Calculated properties

r2SCAN run on B1 lithium hydride finished: harmonic mean of the directional hole effective masses = 0.473 m_e, highest Γ-point phonon frequency of the simulation cell = 1075 cm-1
r2SCAN run on Cd2MgO3 (No. 156), (11-20) slab, 8.7 Å slab finished: computed lowest direct bandgap = 1.318 eV
r2SCAN run on AsIn3P2 (No. 156), (11-20) slab, 4.3 Å slab finished: ionization potential (IP) = 5.51 eV
r2SCAN run on NiAl2 (Immm), (001) surface, 16.0 Å film finished: electron work function = 4.14 eV